Computed values

crystal  space group  case  theory  remark  result
MoIr5Al4  P4/mmm  (101) surface, 5.7 Å film  r2SCAN meta-GGA  -  average DOS within approximately ±0.2 eV of the Fermi level 0.487 states/eV per atom
RuNi2Cu(110) slab  P4/mmm  t_film = 3.6 Å  r2SCAN meta-GGA  -  average DOS within approximately ±0.2 eV of the Fermi level 1.180 states/eV per atom
Fe8Si  I4/mmm  -  r2SCAN meta-GGA  -  average DOS within approximately ±0.2 eV of the Fermi level 0.759 states/eV per atom; near-E_F spin polarization -52.04 %; maximum site-projected spin moment 2.400 μ_B
NpOs2Si2  I4/mmm  (100) surface, 6.2 Å film  DFT-LDA  -  average DOS within approximately ±0.2 eV of the Fermi level 2.437 states/eV per atom; near-E_F spin polarization 71.69 %; maximum site-projected spin moment 3.662 μ_B
BaSn3(0001) slab  P6_3/mmc  t_film = 5.4 Å  r2SCAN meta-GGA  doubtful  average DOS within approximately ±0.2 eV of the Fermi level 0.655 states/eV per atom
TiPtCuAl(110) slab  F-43m  t_film = 10.8 Å  DFT (PBEsol)  -  average DOS within approximately ±0.2 eV of the Fermi level 0.562 states/eV per atom
Sc3NiAl3Si2  P-62m  (10-10) surface, 22.7 Å film  HISS  -  average DOS within approximately ±0.2 eV of the Fermi level 0.286 states/eV per atom
MgNi5  -  (010) film, about 11 Å thick, with Au for the outermost Ni  mBEEF  -  average DOS within approximately ±0.2 eV of the Fermi level 0.648 states/eV per atom; near-E_F spin polarization -50.35 %; maximum site-projected spin moment 0.637 μ_B
TaSn2S2Se4  C2/m  -  HSE06+D3(BJ)  -  average DOS within approximately ±0.2 eV of the Fermi level 0.106 states/eV per atom
Sr3Pd2As3(001) slab  Cmcm  t_film = 7.9 Å  r2SCAN meta-GGA  -  average DOS within approximately ±0.2 eV of the Fermi level 0.704 states/eV per atom
Ti3InS6  R-3  -  HSE06 hybrid DFT  -  average DOS within approximately ±0.2 eV of the Fermi level 0.335 states/eV per atom
La3Pt4Ge2(010) slab  C2/m  t_film = 6.5 Å  HSE06 hybrid DFT  -  average DOS within approximately ±0.2 eV of the Fermi level 0.640 states/eV per atom